First-principles data

Formula, Case, Method, Remark, Base-10 logarithm of the desorption rate constant in s⁻¹ at 200 °C, Base-10 logarithm of the desorption rate constant in s⁻¹ at 300 °C, Base-10 logarithm of the desorption rate constant in s⁻¹ at 400 °C
CH₃CH(CH₃)NH₂ on the (111) surface of rhodium, -, detailed balance with unit sticking on RPBE//rev-vdW-DF2, the same calculation in rev-vdW-DF2 missed its lab check on binding energies, 12.8, 13.4, 13.9
Hacac/Mo(321), Hacac: acetylacetone (enol), detailed balance with unit sticking on RPBE//rev-vdW-DF2, the same calculation in rev-vdW-DF2 missed its lab check on binding energies, 4.3, 6.8, 8.5
CH₃NC(CH₃)NCH₂ on the (101̄1) surface of ruthenium, -, detailed balance with unit sticking on rev-vdW-DF2, this method missed its lab check on binding energies, -21.3, -14.3, -9.4
C₆H₆ on the (211) surface of iridium, -, detailed balance with unit sticking on RPBE//rev-vdW-DF2, the same calculation in rev-vdW-DF2 missed its lab check on binding energies, 6.1, 8.1, 9.5
NH3 adsorbed on Al/Ni-terminated NiAl(110), -, detailed balance with unit sticking on RPBE//rev-vdW-DF2, the same calculation in rev-vdW-DF2 missed its lab check on binding energies, 10.9, 11.6, 12.0
SiI₂ on (131)-oriented C54 TiSi₂ with a mixed Si/Ti terminating layer (crystal axes chosen so that a < b < c), -, detailed balance with unit sticking on optB88-vdW//rev-vdW-DF2, "the same calculation in rev-vdW-DF2 missed its lab check on binding energies; some starts fell apart, so it may be short-lived", -14.7, -9.2, -5.3
CH3NCH2 adsorbed on Al/Ir-terminated IrAl(110), -, detailed balance with unit sticking on optB88-vdW//rev-vdW-DF2, the same calculation in rev-vdW-DF2 missed its lab check on binding energies, 1.9, 4.8, 6.7
CH₃CH(CH₃)NCCHNC(CH₃)CH₃ adsorbed on the Co/Si-terminated CoSi(100) surface, -, detailed balance with unit sticking on RPBE//rev-vdW-DF2, the same calculation in rev-vdW-DF2 missed its lab check on binding energies, 9.7, 11.8, 13.2